Computed values

crystal; case; functional; remark; harmonic wavenumber (intensity-weighted mean) [cm-1]
hydroxylated (101) face of α-cristobalite SiO₂ with 4.9 OH nm⁻² present as single silanols; "band of the bend of OH bonded to Hf and Si (mixed with the wag of NH2 bonded to Hf and N; 2 modes per cell) at the reacting site after the step O-HfCl3* + N2H4 → O-HfCl2(NHNH2)* + HCl (earlier: HfCl4 binds at O-H and loses Cl as HCl), computational cell 1.6 nm² in area"; rev-vdW-DF2; "such values missed their lab check in r2SCAN+rVV10; the product may have lower forms"; 1033